Simulation summary

We ran r²SCAN+rVV10 on NICl in No. 14 and found that its ΔH$_f$ is -0.15 eV atom⁻¹. When Ce$_3$Si$_2$S$_8$I in No. 15 is calculated with DFT-r2SCAN, the ΔH$_f$ is -1.71 eV atom⁻¹. When BiInTaO$_6$ in No. 102 is calculated with DFT-r2SCAN, the ΔH$_f$ is -2.03 eV atom⁻¹. We ran DFT-r2SCAN on TiMo$_5$Si$_2$ in No. 115 and found that its ΔH$_f$ is -0.44 eV atom⁻¹. When Cu$_3$MgMn$_4$O$_{12}$ in No. 204 is calculated with r²SCAN+U, the ΔH$_f$ is -1.61 eV atom⁻¹. We ran DFT-r2SCAN on SrCo$_2$N$_2$ in No. 72 and found that its ΔH$_f$ is -0.35 eV atom⁻¹. When Ca3Zn2Bi4 in C2/m is calculated with r²SCAN+rVV10, the ΔH$_f$ is -0.63 eV atom⁻¹. When (NH$_4$)$_3$P$_3$O$_6$N$_3$H$_3$·H$_2$O in No. 4 is calculated with r²SCAN+rVV10, the ΔH$_f$ is -1.00 eV atom⁻¹. When ScPd$_6$Au$_5$ in No. 71 is calculated with DFT-r2SCAN, the ΔH$_f$ is -0.39 eV atom⁻¹. We ran DFT-r2SCAN on Ti6Ge2Sb in P-62m and found that its ΔH$_f$ is -0.56 eV atom⁻¹. We ran DFT-r2SCAN on Mg3MnSe4 in P2/c and found that its ΔH$_f$ is -1.31 eV atom⁻¹. We ran DFT-r2SCAN on La$_2$Pt$_5$Ge in No. 8 and found that its ΔH$_f$ is -1.01 eV atom⁻¹. We ran DFT-r2SCAN on CaY$_2$IrO$_6$ in No. 14 and found that its ΔH$_f$ is -2.79 eV atom⁻¹. When YPd3Al2 in P6/mmm is calculated with DFT-r2SCAN, the ΔH$_f$ is -0.90 eV atom⁻¹. When La$_6$Sb$_3$As$_2$Te in No. 12 is calculated with r²SCAN+rVV10, the ΔH$_f$ is -1.69 eV atom⁻¹. When Zr$_4$SnC$_2$Bi in No. 187 is calculated with DFT-r2SCAN, the ΔH$_f$ is -0.81 eV atom⁻¹. When BiCu$_6$Se$_6$ in No. 62 is calculated with DFT-r2SCAN, the ΔH$_f$ is -0.21 eV atom⁻¹. We ran DFT-r2SCAN on KLiUS3 in Cmcm and found that its ΔH$_f$ is -1.74 eV atom⁻¹. When Mg$_3$Cu$_4$Ge$_4$ in No. 71 is calculated with DFT-r2SCAN, the ΔH$_f$ is -0.11 eV atom⁻¹. When V3Ga in P4/mmm is calculated with DFT-r2SCAN, the ΔH$_f$ is -0.23 eV atom⁻¹. When Hf$_{12}$ZrN$_7$ in No. 148 is calculated with DFT-r2SCAN, the ΔH$_f$ is -1.33 eV atom⁻¹. When Ta$_5$Co$_8$ in No. 166 is calculated with DFT-r2SCAN, the ΔH$_f$ is -0.06 eV atom⁻¹. When ZnNiCrO(PO$_4$)$_2$ in No. 62 is calculated with r²SCAN+U, the ΔH$_f$ is -2.12 eV atom⁻¹. When Sc$_4$NbRh$_5$ in No. 123 is calculated with DFT-r2SCAN, the ΔH$_f$ is -0.90 eV atom⁻¹. When Y$_4$RhIn in No. 15 is calculated with DFT-r2SCAN, the ΔH$_f$ is -0.53 eV atom⁻¹. When MnAu3Ga in Cmcm is calculated with DFT-r2SCAN, the ΔH$_f$ is -0.21 eV atom⁻¹. We ran r²SCAN+rVV10 on C$_{13}$H$_8$Co$_2$MoO$_7$ in No. 2 and found that its ΔH$_f$ is -0.36 eV atom⁻¹. When Sr$_2$Ag$_4$Al$_3$ in No. 69 is calculated with DFT-r2SCAN, the ΔH$_f$ is -0.22 eV atom⁻¹. When vanadium(IV) sulfate (V(SO$_4$)$_2$) in No. 1 is calculated with r²SCAN+U, the ΔH$_f$ is -1.67 eV atom⁻¹. We ran DFT-r2SCAN on SrMn6Ge6 in Cmmm and found that its ΔH$_f$ is -0.17 eV atom⁻¹. When C$_{10}$H$_6$F$_3$N in No. 19 is calculated with r²SCAN+rVV10, the ΔH$_f$ is -0.34 eV atom⁻¹. We ran DFT-r2SCAN on Zr$_2$PdGe$_2$ in No. 12 and found that its ΔH$_f$ is -0.86 eV atom⁻¹.